First-principles data

## interstitial O near the interface of orthorhombic Hf0.5Zr0.5O2(100) on amorphous SiO2, 1.6 Å into the orthorhombic Hf0.5Zr0.5O2 from interface 2, bonded to 2 Hf + 1 O + 1 Zr at charge +2, bonded to 1 Hf + 2 Zr at charge -2
r2SCAN meta-GGA results
remark: one site in one model; a metastable level in HSE06; includes a wider rearrangement of the stack; the defect moves or rebonds away from this site; the same calculation in HSE06 missed its lab check
(0/-1) charge transition level above the VBM of orthorhombic Hf$_{0.5}$Zr$_{0.5}$O$_{2}$: 1.83 eV
(-1/-2) charge transition level above the VBM of orthorhombic Hf$_{0.5}$Zr$_{0.5}$O$_{2}$: 0.84 eV

## V_O near the interface of orthorhombic Hf$_{0.5}$Zr$_{0.5}$O$_{2}$ with its (100) face on amorphous Al$_{2}$O$_{3}$, 5.1 Å into the amorphous Al2O3 from interface 2, at a site bonded to 3 Al
r2SCAN meta-GGA results
remark: one site in one model; a metastable level in HSE06; a lower structure may be missing; the same calculation in HSE06 missed its lab check
(+2/+1) charge transition level above the VBM of orthorhombic Hf$_{0.5}$Zr$_{0.5}$O$_{2}$: 2.43 eV